DFT (r2SCAN) predicts that B2Al3N5 [Imm2, #44] has a VRH shear modulus G of 171.7 GPa, a VRH-averaged elastic modulus E of 421.9 GPa, a Poisson's ratio (Voigt–Reuss–Hill average) of 0.229, a calculated Vickers hardness (empirical relation) of 25.92 GPa, a polycrystalline P-wave velocity of 12.03 km s⁻¹ and a polycrystalline transverse sound velocity of 7.136 km s⁻¹. PET-OMat-S (machine-learned potential) gives Mg2Ag3PdZn2 [Fmmm, #69] a VRH shear modulus G of 19.89 GPa, a VRH-averaged elastic modulus E of 55.17 GPa, a max. Γ phonon freq. (computed cell) of 265.2 cm⁻¹, a Poisson's ratio (Voigt–Reuss–Hill average) of 0.387, a polycrystalline P-wave velocity of 3.775 km s⁻¹ and a polycrystalline transverse sound velocity of 1.620 km s⁻¹. DFT (LDA) predicts that SnHgSe2 [R3m, #160] has a VRH shear modulus G of 10.03 GPa, a VRH-averaged elastic modulus E of 26.82 GPa, a C11 of 46.82 GPa, a C12 of 21.12 GPa and a C13 of 18.35 GPa. MEAM (force field) gives Fe8Pt [I4/mmm, #139] a VRH shear modulus G of 70.76 GPa, a VRH-averaged elastic modulus E of 187.7 GPa, a C11 of 275.0 GPa, a C12 of 113.4 GPa, a C13 of 166.7 GPa and a C33 of 186.9 GPa.